First-principles data

Within DFT-PBEsol, Ga8As7P (space group No. 156) (biaxially strained by -2.4% in the (0001) plane) is found to have a frequency of the lowest Γ-point optical mode (negative values denote imaginary frequencies) of 30.07 cm^-1.
In3NPAs (space group No. 156) was studied in PET-MAD-S 1.6 (machine-learned potential), where its volume per atom equals 22.9 Å³/atom.